Si dangling bond (backed by two O and one Si) with added OH near the interface of SiO2 on Si(110), 1.4 Å from interface 1 on the amorphous SiO2 side by HSE06 (remark: one site in one model; shallow levels aren't counted; a lower structure may be missing) => charge state stable for all Fermi levels in the Si band gap 0.00 e